Computed values

Crystal & System & Functional & Remark & Result \\
\hline
hydroxyl-covered m-HfO$_2$($\bar{1}$11) with terminal OH at 2.3/nm², bridging OH at 2.3/nm² and H$_2$O at 2.3/nm² & C atom (bonded to H and 2 C; one of 3 alike) of intact adsorbed pyridine, 0.76 nm⁻² coverage & PBEsol ΔSCF on r²SCAN+rVV10 geometries & not checked against measurements & C 1s XPS binding-energy shift relative to C bonded to H and 2 C in pyridine vapour, averaged over 3 such atoms -0.23 eV \\
dried amorphous SiO2, with strained, exposed Si and 1.4 free OH per nm² & C atom (in C6H16HfN2; bonded to 3 H and N; C-N 1.47 Å) of reacted Hf(NEtMe)4 (split into C6H16HfN2 (on O and Si) and 2 × C3H8N (on Si)), coverage 0.69 per nm² & HSE06 ΔSCF on r²SCAN+rVV10 geometries & not checked against measurements; one small patch, and a learned potential made the glass; the surface is metastable, as it has a lower form; other products may be lower & carbon 1s core-electron binding-energy shift relative to C bonded to 3 H and N in gaseous Hf(NEtMe)4, averaged over 4 such atoms -0.14 eV \\